compound  system  functional  remark  eigenvalue of A(²⁹Si) closest to zero [MHz]  ²⁹Si A-tensor principal component of second-largest magnitude [MHz]  largest-magnitude principal component of A(²⁹Si) [MHz]
Si  substitutional Ni atom (Ni_Si), charge +1, spin 1/2, about C3v symmetry, nucleus: Si with 4 Si at 2.35 to 2.37 Å, 3.92 Å from the atom with the most spin, mean of 3 alike  HSE  sensitive to the k-mesh; the isotropic part lacks core polarization  -11.4  -12.0  -26.5